Simulation summary

optB86b-vdW on r2SCAN geometries gives Be solute in Nb₂N (niobium subnitride) [P3̄1m] (rich limits set by the pure elements or spontaneous vacancies, ignoring other compounds) (remark: the same calculation in r2SCAN missed its lab check) an equilibrium activation energy Q for diffusion via Nb vacancies in the Nb-rich limit, measured from its lowest-energy site of 6.67 eV and a N-rich equilibrium activation enthalpy of diffusion via V_Nb, with its most stable site as the zero of energy of 3.73 eV.
r²SCAN gives an O atom (bonded to 1 In and 2 Ga; to 3 Ga without the defect; 3.50 Å from the defect) at interstitial H (charge +1; as a hydroxyl; nearest metals Ga at 2.4 Å, Ga at 2.6 Å, In at 2.6 Å, Zn at 2.8 Å and In at 3.3 Å) in amorphous phase of In-Ga-Zn-O with 1:4:1 cation stoichiometry (remark: such values missed their lab check; a learned potential made the glass; includes a lasting rearrangement of the glass) a nuclear quadrupole coupling constant C_Q of ¹⁷O of 5.46 MHz and an electric field gradient asymmetry parameter of 0.30.
r²SCAN gives an O atom (bonded to 2 In and 1 Ga; to 3 In without the defect; 3.13 Å from the defect) at an O vacancy holding two H (charge 0; as two H on metals; the missing O was bonded to 2 In and 1 Ga; nearest metals Ga at 1.9 Å, In at 2.0 Å, In at 2.1 Å, In at 3.4 Å and In at 3.8 Å) in amorphous In-Ga oxide (In:Ga = 2:1) (remark: such values missed their lab check; a learned potential made the glass; the structure isn't a minimum in HSE06; includes a lasting rearrangement of the glass) a nuclear quadrupole coupling constant C_Q of ¹⁷O of 4.04 MHz and an electric field gradient asymmetry parameter of 0.44.
r2SCAN on r2SCAN+rVV10 geometries predicts that a surface Ir atom (bonded to 9 Ir, and to Cl of the adsorbate; level with the adsorbate-free surface's top heavy atom; one of 6 alike) beside the adsorbed product of the step MoCl4* → MoCl3* + Cl* (earlier: MoCl5 dissociates at its bond to Cl) on clean Ir(111) surface (coverage 0.98 per nm²) (remark: the product may have lower forms) has a ground-state Bader charge of Ir of 0.09 e, a Bader charge of Ir with the core hole (hole charge included) of -0.08 e and a highest minus lowest initial-state Ir 4f7/2 core-level shift (CLS) among like atoms of 0.24 eV.
harmonic transition-state theory on optB88-vdW//rev-vdW-DF2 gives SiH₂I₂* → SiHI₂* + H* on NbSi₂(101̄2), Si-terminated, 7.8 CH₃ nm⁻² precoverage (1.53 nm² cell) (remark: the same calculation in rev-vdW-DF2 missed its lab check on clean surfaces' barriers; the surface itself rearranges; the layer rearranges into a higher form than its reference, and a lower one may exist; an adsorbate has partly split; may include a further rebuilding of the surface) a common logarithm of the rate constant of the back reaction in s⁻¹ per site, at 300 °C and unit coverages of 0.9.
r2SCAN+rVV10 gives H-terminated 4H-SiC(0001) (one H per top Si) with 12.2 H per nm² replaced by Cl (0.98 nm² cell) (remark: a rebuilt layer, which a real surface needn't reach; from a provisional projection; on the hexagonally stacked one of this polytype's two terraces) a mean ICOHP for Cl-Si pairs where the added Cl binds to 1 Si of -8.02 eV and an ICOBI bond index of the Cl–Si bonds, averaged over added Cl with Si coordination number 1 of 0.93.
ωB97X-D3(BJ) gives the reactant complex of the gas-phase ligand exchange MoH2Cl2 + SiH4 → MoH3Cl + SiH3Cl (triplet) a distance between the Si and Cl atoms that become bonded in the reaction of 3.40 Å and a Mayer bond order of the Si–Cl bond formed in the reaction of 0.00.
r²SCAN predicts that an O atom (neighbours Ga at 1.80 Å (which has 3 O), Ga at 1.83 Å (4 O), Ga at 2.17 Å (5 O); 2.6 Å from the defect) at an O vacancy holding two H (charge 0; as two H on metals; the missing O was bonded to 3 Ga; nearest metals Ga at 1.8 Å, Ga at 1.9 Å, Ga at 2.0 Å, Ga at 2.8 Å and Ga at 3.2 Å) in Ga₂O₃ in the amorphous phase (remark: such values missed their lab check; a learned potential made the glass) has a nuclear quadrupole coupling constant C_Q of ¹⁷O of 5.81 MHz and an electric field gradient asymmetry parameter of 0.27.